When an O atom (bonded to 2 In and 1 Zn at 1.90 to 2.11 Å) in InGaZnO₄ (amorphous, low density, 4.75 g/cm³) (defect-free, quenched sample 1) is calculated with LAK on r2SCAN geometries (remark: such values missed their lab check; a learned potential made the glass), the C_Q(¹⁷O) is 4.77 MHz.
We ran rev-vdW-DF2//r2SCAN+rVV10 on the reaction HF(g) → HF(surface, split or whole) on α-cristobalite SiO₂(101) with 4.9 × 10^14 cm⁻² single silanols, after adsorbing 2.5 × 10^14 cm⁻² HF (1.63 nm² cell) (remark: not checked against measurements) and found that its average reaction energy from zero to this coverage is -0.99 eV and its average reaction energy from 1.2 per nm² to this coverage is -1.02 eV.